[LAK on r2SCAN geometries] amorphous InGaZnO4, Zn atom (bonded to 4 O; 2.81 Å from the defect) at an O vacancy holding one H (charge +1; as H on metal; the missing O was bonded to 1 In, 1 Ga and 1 Zn; nearest metals Ga at 1.7 Å, Zn at 2.1 Å, In at 2.3 Å, Zn at 2.8 Å and Zn at 3.0 Å) (remark: such values missed their lab check; a learned potential made the glass): zinc-67 quadrupolar coupling C_Q = -17.3 MHz